First-principles data

Compound, Symmetry, System, Method, Result
HfTiSb, I4/mmm, -, DFT-r2SCAN, magnetic moment per atom 0.00 μB/atom
V4Au2C3, P-3m1, -, DFT-r2SCAN, ρ 10.27 g cm⁻³; formation energy with respect to competing phases 39 meV per atom; DOS at the Fermi level 0.51 per eV per atom
monoclinic CrAlCaO4, P2_1/m, (102) surface plane, DFT-r2SCAN, surface formation energy 1.38 J/m^2
orthorhombic Au24Cu5K7, Immm, -, DFT-r2SCAN, magnetic moment per atom 0.00 μB/atom